First-principles data

Formula  Symmetry  Case  Functional  Remark  Result
monoclinic Pt2ZrS2Se4  Cm, No. 8  antimony-on-sulfur substitution (next to 1 Pt and 2 Zr), 12.5% Sb doping  r2SCAN+D3(BJ)  -  cell length a 18.51 Å; lattice parameter b 3.684 Å; c 5.808 Å; mean dopant–neighbour distance over the 3 closest atoms 2.939 Å; ΔV/V (per-atom volumes) 0.584 %
tetragonal PtMg2  I4/mcm, No. 140  manganese-on-magnesium substitution, on 1 of 16 sublattice sites  r2SCAN  -  electronic density of states near the Fermi level (within about 0.4 eV) 0.298 states/eV per atom; spin polarization near EF -4.70 %; cell spin magnetic moment 4.483 Bohr magnetons; maximum spin magnetic moment on a single atom 4.306 Bohr magnetons
tetragonal Ru2BaBP  I4mm, No. 107  -  r2SCAN  -  second-order elastic constant C33 111.8 GPa; second-order elastic constant C44 27.68 GPa; Poisson's ratio from the Hill-averaged bulk and shear moduli 0.272; longitudinal wave velocity of the polycrystalline aggregate 4.927 km/s; polycrystalline shear wave velocity 2.759 km/s; Debye temperature ΘD from the average sound velocity 343.7 K
rhombohedral Cu5NiPt2  R3m, No. 160  (11-20)-oriented surface, 5.3 Å thick  PBEsol  -  surface energy γ 2.09 J/m2
hexagonal Zn6Y2Ge3  P-62m, No. 189  (10-10)-oriented surface, 12.9 Å thick  vdW-DF-cx  -  electronic density of states near the Fermi level (within about 0.2 eV) 0.379 states/eV per atom
orthorhombic CrLaS3  Pnma, No. 62  (001)-oriented surface, 6.5 Å thick  PBEsol  -  net magnetic moment μ 0.60 μ_B/atom
monoclinic Mo2W2S5Te3  Pm, No. 6  -  r2SCAN+rVV10  -  cell length a 5.709 Å; lattice parameter b 3.301 Å; c 13.18 Å
tetragonal Ag2Ba2SeTeF2  P4mm, No. 99  bromine-on-selenium substitution, on 1 of 4 sublattice sites  HSE06  doubtful: it includes the strain energy of another functional's geometry  energy of substitution 1.05 eV
trigonal Bi2Li3Na2Cs  P3m1, No. 156  -  PET-MAD-S 1.6+D3(BJ) (machine-learned potential)  -  second-order elastic constant C44 3.54 GPa; highest Gamma-point phonon wavenumber of the calculated cell 392.4 cm^-1; CsNa5Bi2–CsLi5Bi2 mixing energy (P3m1 endmembers as reference) 32.43 meV per atom; Poisson's ratio from the Hill-averaged bulk and shear moduli 0.264
LaLuCu2O6  R32  -  SevenNet-0 (machine-learned potential)  doubtful: the cell and its end members may not have kept one structure  LaCuO3–LuCuO3 mixing energy (R-3c endmembers as reference) 15.76 meV per atom
Ga4Ta2Sc  -  (101)-oriented film, slab thickness of about 13 Å, indexed in the ordered cell, Ga atoms nearest the surface replaced with Al  PBEsol  -  E_vac − EF 4.61 eV
triclinic In3Rh7  P-1, No. 2  neutral vacancy on the indium sublattice (next to 12 Rh), 30-atom cell, In-rich growth conditions  PET-OMAD-S (machine-learned potential)  -  E_form 3.20 eV
tetragonal SnTaTi2  P4_2/mmc, No. 131  neutral vacancy on the tin sublattice, supercell size: 32 atoms, reference: pure elements  r2SCAN  -  E_form 4.46 eV
rhombohedral ScYAsSe  R3m, No. 160  neutral vacancy on the selenium sublattice, supercell size: 52 atoms, reference: pure elements  r2SCAN+SOC  doubtful: it includes the strain energy of another functional's geometry  E_form 4.80 eV
monoclinic Sn3InAg  C2/m, No. 12  -  r2SCAN  -  formation energy 0.15 eV atom⁻¹
L12 InNi3  -  silicon-on-nickel substitution, on 1 of 24 sublattice sites  PBEsol  doubtful  cell spin magnetic moment 0.004 Bohr magnetons